Calculated properties

| Formula | Case | Method | Remark | Result |
|---|---|---|---|---|
| bare (111)-oriented palladium surface | In atom (in CH3In; bonded to C, and to 3 Pd of the surface) of reacted InMe3 (split into CH3In (on Pd) and 2 × CH3 (on Pd)), coverage 0.95 per nm² | RPBE ΔSCF on r2SCAN+rVV10 geometries | its lab check passed, but had no case like this; its calibration, in a metal, may not carry over; other products may be lower | In 3d5/2 BE (vs. E$_{F}$, one-point calibration to experiment) 443.85 eV |
| bare In$_{0.5}$Ga$_{0.5}$As (110) substrate | surface In atom (bonded to 3 As, and to N of the adsorbate; 0.4 Å below the adsorbate-free surface's top heavy atom) beside intact adsorbed SiMe3(NMe2), coverage 0.69 per nm² | HSE06 ΔSCF on r2SCAN+rVV10 geometries | its lab check passed, but had no case like this; the alloy is an ordered stand-in; its calibration, in a metal, may not carry over | In 3d5/2 core-level binding energy (CLBE, from the surface's pre-adsorption vacuum level, aligned to one measured peak) 449.13 eV |
| bare (110)-oriented surface of rutile-structured TiO$_{2}$ | In atom (in C2H6In; bonded to 2 C, and to 2 O of the surface) of the adsorbed product of the step InMe3 → InMe2* + Me*, coverage 0.87 per nm² | HSE06 ΔSCF on r2SCAN+rVV10 geometries | its lab check passed, but had no case like this; its calibration, in a metal, may not carry over; the product may have lower forms | In 3d5/2 core-level binding energy (CLBE, from the surface's pre-adsorption vacuum level, aligned to one measured peak) 450.64 eV |
| (111) facet of In$_{2}$O$_{3}$ in the bixbyite structure, hydroxylated to 3.4 bridging OH per nm² | surface In atom (bonded to 5 O, and to N of the adsorbate; 1.1 Å below the adsorbate-free surface's top heavy atom; one of 2 alike) beside the adsorbed product of the step O-H* + Ti(NMe2)4 → O-Ti(NMe2)3* + HNMe2, coverage 0.56 per nm² | r2SCAN ΔSCF on r2SCAN+rVV10 geometries | its lab check passed, but had no case like this; its calibration, in a metal, may not carry over; the product may have lower forms | In 3d5/2 core-level binding energy (CLBE, from the surface's pre-adsorption vacuum level, aligned to one measured peak) 448.12 eV |